Computed values

Task: estimate the r2SCAN meta-GGA result for RhCaP [P213].
Answer: density of states N(E) averaged over approximately E_F ± 0.4 eV 0.280 states/eV per atom

Q: What does r2SCAN+rVV10 give for neutral interstitial H in AlCu2Ni3 [P-3] (36-atom host supercell)?
A: The density of states N(E) averaged over approximately E_F ± 0.4 eV is 0.724 states/eV per atom.

Q: What does r2SCAN meta-GGA give for Ni5SbGe2S8 [P1] (two dopants in close proximity)?
A: The density of states N(E) averaged over approximately E_F ± 0.4 eV is 0.638 states/eV per atom.

Q: What does HSE12s give for PdCeP [P63/mmc]?
A: The density of states N(E) averaged over approximately E_F ± 0.4 eV is 0.242 states/eV per atom, the spin polarization P close to the Fermi level is 13.82 % and the maximum spin magnetic moment on a single atom is 0.992 μB.